LDA predicts that the (010) surface of Cd5Se2Te3 [Cm] (4.6 Å film) has an ionization potential of 5.76 eV.

HSE06@PBE predicts that Cs₂SiCl₃F₃ [Fmm2] has a calculated band gap of 6.06 eV.

LDA gives an atomically thin sheet of CdCl₂ [R-3m] (thickness of 2 layers) an ionization potential of 8.24 eV.

HSE predicts that Mg₂Cd₂TeSe₃ [C2] has a calculated band gap of 2.39 eV.

GGA-PBE gives Pt3Te2Se2S2 [P1] (remark: doubtful) a density of states within about 0.4 eV of the Fermi level of 0.263 states/eV per atom.

PET-MAD-S 1.6 (machine-learned potential) gives Ta₂AsP [P-6m2] (remark: without LO-TO splitting) a highest zone-center phonon frequency of 388 cm⁻¹.

GGA-PBEsol gives a (11-20)-oriented surface of rhombohedral LiNbO₃ [R3c] (7.6 Å thick film) (remark: doubtful: it includes the strain energy of another functional's geometry) a surface energy of 1.25 J/m².

GGA-PBE gives C_{N} (4-fold site) in Zr₃N₂O₃ [Cmc2₁] (12.5% C-doped) a calculated widest gap near the Fermi level of 1.841 eV.